crystal & system & functional & remark & quadrupole coupling C_Q of ⁶⁷Zn [MHz] & field-gradient asymmetry η \\
\hline
amorphous InGaZnO4 of low density (5.53 g/cm³) & Zn atom (bonded to 4 O at 1.90 to 2.10 Å), defect-free, quenched sample 7 & DFT (r2SCAN) & such values missed their lab check; a learned potential made the glass & 24.7 & 0.65 \\